Calculated properties

Task: estimate the r²SCAN result for Cu3O4 (space group P-1) (remark: the magnetic order is undecided).
Answer: largest atomic magnetic moment 0.35 μB, magnetization 0.14 T and abs(P(E_F)) 63 %

Task: estimate the r²SCAN result for Ti21Ge11 (space group Amm2) (remark: the magnetic order is undecided).
Answer: largest atomic magnetic moment 0.09 μB, magnetization 0.00 T, abs(P(E_F)) 2 % and ferromagnetic stabilization energy relative to the lowest competing magnetic order -1 meV per magnetic atom

Task: estimate the r²SCAN result for Ti4Au6N3 (space group P4/mmm) (remark: the magnetic order is undecided).
Answer: largest atomic magnetic moment 0.75 μB, magnetization 0.00 T, abs(P(E_F)) 0.00 % and ferromagnetic stabilization energy relative to the lowest competing magnetic order 0.0 meV per magnetic atom

In the lab, CrO2 (P42/mnm) shows a saturation magnetisation of 0.647 T (298 K).
Q: What does r²SCAN give for rutile chromium dioxide?
A: The largest atomic magnetic moment is 1.83 μB, the magnetization is 0.83 T, the abs(P(E_F)) is 100 % and the ferromagnetic stabilization energy relative to the lowest competing magnetic order is 49 meV per magnetic atom.

Q: What does r²SCAN give for perovskite-type YRh3B (space group Pm-3m) (remark: the magnetic order is undecided)?
A: The largest atomic magnetic moment is 0.19 μB, the magnetization is 0.09 T, the abs(P(E_F)) is 3 % and the ferromagnetic stabilization energy relative to the lowest competing magnetic order is 2 meV per magnetic atom.

Task: estimate the HSE result for SrCo2F6 (space group P-31m) (remark: the magnetic order is undecided).
Answer: largest atomic magnetic moment 2.66 μB, magnetization 0.54 T and ferromagnetic stabilization energy relative to the lowest competing magnetic order 0.0 meV per magnetic atom

Task: estimate the r²SCAN result for Na2ReO4 (space group I4/mmm).
Answer: largest atomic magnetic moment 0.25 μB, magnetization 0.00 T, abs(P(E_F)) 0.00 % and ferromagnetic stabilization energy relative to the lowest competing magnetic order -14 meV per magnetic atom

Q: What does r2SCAN+rVV10 give for In2Ru2O7 (space group Fd-3m) (remark: the magnetic order is undecided)?
A: The largest atomic magnetic moment is 1.17 μB and the magnetization is 0.00 T.

Task: estimate the r2SCAN+U result for Sc7W3O20 (space group P21212) (remark: the magnetic order is undecided).
Answer: largest atomic magnetic moment 0.46 μB, magnetization 0.03 T and ferromagnetic stabilization energy relative to the lowest competing magnetic order 0.0 meV per magnetic atom

Task: estimate the r²SCAN result for CmSi62P (space group R3m) (remark: the magnetic order is undecided).
Answer: largest atomic magnetic moment 6.67 μB, magnetization 0.06 T and ferromagnetic stabilization energy relative to the lowest competing magnetic order -1 meV per magnetic atom

Task: estimate the r2SCAN+U result for Li2MnHfO4 (space group P41).
Answer: largest atomic magnetic moment 4.18 μB, magnetization 0.00 T and ferromagnetic stabilization energy relative to the lowest competing magnetic order -30 meV per magnetic atom

Task: estimate the r2SCAN+U result for triclinic lithium vanadyl phosphate.
Answer: largest atomic magnetic moment 0.74 μB, magnetization 0.00 T and ferromagnetic stabilization energy relative to the lowest competing magnetic order -1 meV per magnetic atom

Q: What does r2SCAN+U+rVV10 give for CoPO2Cl3 (space group P21/c)?
A: The largest atomic magnetic moment is 2.55 μB, the magnetization is 0.00 T and the ferromagnetic stabilization energy relative to the lowest competing magnetic order is -5 meV per magnetic atom.

Task: estimate the r2SCAN+rVV10 result for Ba3Ca2As3 (space group P63/mcm) (remark: the magnetic order is undecided).
Answer: largest atomic magnetic moment 0.07 μB and magnetization 0.05 T

Task: estimate the r²SCAN result for Fe3Ru (space group Fm-3m).
Answer: largest atomic magnetic moment 2.91 μB, magnetization 2.17 T, abs(P(E_F)) 3 % and ferromagnetic stabilization energy relative to the lowest competing magnetic order 48 meV per magnetic atom

Q: What does r²SCAN give for Ba5Ru9O28 (space group P1)?
A: The largest atomic magnetic moment is 1.38 μB and the magnetization is 0.04 T.